{"formula": "orthorhombic ordered Hf0.2Ti0.8N", "sg": "Immm", "case": "shear strain of +1.2% between the [010] and [001] directions", "xc": "PBE", "mean distance to the closest neighbouring atom [Å]": 2.133, "distance from nitrogen to the closest atom in its first coordination shell [Å]": 2.116, "longest N–X distance (X = first-shell neighbor) [Å]": 2.209}